Computed values

Compound  Case  Functional  Remark  Nuclear quadrupole coupling constant C_Q of ²H [MHz]  η_Q
amorphous InGaZnO₄ with a low mass density of 5.24 g cm⁻³  H atom (of a hydroxyl; nearest O at 1.012 and 1.59 Å; its O has Ga at 1.93 Å (which has 3 O), In at 2.09 Å (5 O), In at 2.62 Å (6 O)) at interstitial H (charge -1; as a hydroxyl; nearest metals Ga at 2.5 Å, In at 2.6 Å, In at 2.8 Å, In at 2.8 Å and In at 3.1 Å)  DFT (r2SCAN)  such values missed their lab check, which had only other elements; a learned potential made the glass; metals trap two of the electrons, and in HSE06 such forms are almost never as stable as charge +1  0.168  0.12